Eu2H2BrCl (P4mm), 151Eu Mössbauer resonance | r²SCAN | mean isomer shift against EuF3 -12.8 mm/s
CaEu4F10 (Immm), 151Eu Mössbauer spectrum | r²SCAN | mean isomer shift against EuF3 -15.0 mm/s
TiEu3O6 (Cmc21), 151Eu Mössbauer resonance | r²SCAN | mean isomer shift against EuF3 -3.0 mm/s
C30H10Eu4O26 (P-1), 151Eu Mössbauer resonance | r2SCAN+rVV10 | mean isomer shift against EuF3 0.4 mm/s
Eu4B4O11F2 (C2/c), 151Eu Mössbauer resonance | r²SCAN | mean isomer shift against EuF3 0.4 mm/s
Eu5Re2O12 (C2/m), 151Eu Mössbauer spectrum | r²SCAN | mean isomer shift against EuF3 -2.4 mm/s
Sn5Pt3Eu2 (Cmc21), 151Eu Mössbauer resonance | r²SCAN | mean isomer shift against EuF3 -9.1 mm/s